Calculated properties

The (100) surface of K3AgAl4O8 in P21/c was studied in r²SCAN+rVV10, where its E_surf equals 1.44 J/m².
A (011̄3)-oriented surface of trigonal Li₃Pd₂Tl₄ in P3̄m1 was studied in DFT (r2SCAN), where its E_surf equals 0.51 J/m².
A (116)-oriented surface of tetragonal Al₄CuTi in I4/mmm was studied in DFT (PBEsol), where its E_surf equals 1.15 J/m².
Within DFT (r2SCAN), a (321)-oriented surface of tetragonal Hf₂Os₄ScZr in I4/mmm is found to have an E_surf of 2.98 J/m².
A (1̄11)-oriented surface of triclinic Al₄MgTe₇ in P1 was studied in DFT (r2SCAN), where its E_surf equals 0.36 J/m².
A (116)-oriented surface of tetragonal Al₂BiSb in I4̄2d was studied in r²SCAN+rVV10, where its E_surf equals 0.75 J/m².
The (151) surface of CuPt3BS5 in P2221 was studied in DFT (r2SCAN) (remark: may be polar), where its E_surf equals 0.87 J/m².
The (131) surface of Na7Ca2Pd in Cmcm was studied in DFT (r2SCAN), where its E_surf equals 0.34 J/m².
Within DFT (r2SCAN), the (001) surface of Sc2SnS4 in Pnma is found to have an E_surf of 0.52 J/m².
Within r²SCAN+rVV10, a (112̄)-oriented surface of monoclinic nitrogen oxide trifluoride in Cc is found to have an E_surf of 0.11 J/m².
Within DFT (r2SCAN), the (10-10) surface of Sr7Ag3 in P63mc is found to have an E_surf of 0.43 J/m².
Within DFT (r2SCAN), a (112)-oriented surface of tetragonal Ba₄O₄Sr in I4/m (remark: perhaps lowered by a distortion) is found to have an E_surf of 0.23 J/m².